First-principles data

Hf3Be4H (space group Imm2)
functional: PBEsol, harmonic
lowest optical phonon at Γ (negative if imaginary) by PBEsol: 100 cm⁻¹
highest phonon at Γ without the LO shift by PBEsol: 1278 cm⁻¹
lowest phonon among the waves that double the cell (negative if imaginary) by PBEsol: 36 cm⁻¹
most imaginary phonon (negative, or 0 if there is none) by PBEsol: 0 cm⁻¹
top of the phonon spectrum by PBEsol: 1287 cm⁻¹
mean phonon frequency by PBEsol: 413 cm⁻¹

K3W2Co4As6 (space group I4/mmm)
functional: PBEsol, harmonic
lowest optical phonon at Γ (negative if imaginary) by PBEsol: 27 cm⁻¹
highest phonon at Γ without the LO shift by PBEsol: 320 cm⁻¹
lowest phonon among the waves that double the cell (negative if imaginary) by PBEsol: 14 cm⁻¹
most imaginary phonon (negative, or 0 if there is none) by PBEsol: 0 cm⁻¹
top of the phonon spectrum by PBEsol: 324 cm⁻¹
mean phonon frequency by PBEsol: 179 cm⁻¹